Calculated properties

compound; space group; theory; remark; result
MnLa2Si2; C2/m, No. 12; r²SCAN; -; stiffness matrix element C46 4.8 GPa
Fe2Ta3; P4/mmm, No. 123; r²SCAN; -; "lightness (L*) 78; CIELAB red-green coordinate a* 0.00; CIE b* 0.00; metric chroma C*ab 0.00"
AgY2Se; R-3m, No. 166; r²SCAN+rVV10; -; "real part of the dielectric function at 633 nm 1.4; Im(ε) at 633 nm 6.2"
Pd20Er3P6; Fm-3m, No. 225; r²SCAN; -; "imaginary part of the dielectric constant due to interband transitions at 0.5 eV 46; imaginary part of the dielectric constant due to interband transitions at 0.75 eV 46; imaginary part of the dielectric constant due to interband transitions at 1 eV 42; imaginary part of the dielectric constant due to interband transitions at 1.25 eV 28; imaginary part of the dielectric constant due to interband transitions at 1.5 eV 24; imaginary part of the dielectric constant due to interband transitions at 2 eV 13"
La5Zn4Ge; P4/mmm; r²SCAN; -; net magnetization 0.00 Bohr magnetons per atom
U3In2Se6; C2/m, No. 12; HSE; -; calculated energy gap 0.45 eV
Ag4BrF3; Cmmm, No. 65; r²SCAN; -; "450 nm reflectance 19 %; 550 nm reflectance 19 %; 633 nm reflectance 17 %; 650 nm reflectance 17 %"
Ga2Rh4ScY; P4/mmm, No. 123; r²SCAN; metallic, and in good metals electrons carry most of the heat; "Pugh ratio (K/G) 2.36; longitudinal elastic wave velocity (vl) 5.33 km s⁻¹; shear-wave speed cs 2.77 km s⁻¹; average sound velocity 3.10 km s⁻¹; Debye temperature θD 369 K; κph,min 0.97 W/(m·K)"
Hf6Rh5Pd; Immm; r²SCAN; -; calculated energy gap including spin-orbit interaction 0.00 eV
In3Pt4CaSr2; P-4m2, No. 115; r²SCAN; -; average volume per atom 24.2 Å^3/atom
Al3Rh2Nb; P4/mmm, No. 123; r²SCAN; -; "imaginary part of the dielectric constant due to interband transitions at 3 eV 14; imaginary part of the dielectric constant due to interband transitions at 5 eV 6.2"
UCs2OBr5; I4mm, No. 107; r²SCAN+U shifted to the HSE06 gap; -; "threshold energy for direct absorption of 1 per micrometer 4.18 eV; calculated onset–gap separation (E_onset − E_gap) 0.52 eV; threshold energy for direct absorption of 10 per micrometer 4.75 eV; 589 nm absorption coefficient due to k-conserving transitions 0.00 per μm; theoretical maximum power conversion efficiency of a 0.5 μm thick solar cell from direct absorption 0.1 %"
Ru4YCa; F-43m, No. 216; r²SCAN; -; "imaginary part of the dielectric constant due to interband transitions at 3 eV 11; imaginary part of the dielectric constant due to interband transitions at 5 eV 6.3"
Zn2CuSr2P3; P6_3/mmc, No. 194; r²SCAN; -; "stiffness matrix element C11 153 GPa; stiffness matrix element C12 35.3 GPa; stiffness matrix element C13 34.8 GPa; stiffness matrix element C33 125 GPa; stiffness matrix element C44 40.6 GPa"
AlLiNa2P2; Cmce, No. 64; r²SCAN; -; "average QTAIM atomic volume of Na 10.0 Å^3; average QTAIM atomic volume of Li 3.4 Å^3; average QTAIM atomic volume of Al 6.5 Å^3; average QTAIM atomic volume of P 41.5 Å^3"
Tl4PoSe5; I4/m, No. 87; r²SCAN+rVV10; -; "Vzz at the Tl nucleus 7.29 ×10²¹ V/m²; asymmetry parameter of the electric field gradient at Tl 0.97; Vzz at the Po nucleus -42.1 ×10²¹ V/m²; asymmetry parameter of the electric field gradient at Po 0.00"